uncoated TiN(100) substrate, ordered monolayer of C6H6O (R-OH → RO* + ½ H2, R = phenyl), surface density 4.48 molecules per nm², 2 in each cell | rev-vdW-DF2 (remark: this kind of calculation missed its lab check) | molecular layer thickness, taken as the vertical distance from the uncoated surface's top atom to the layer's top atom, H not counted 5.6 Å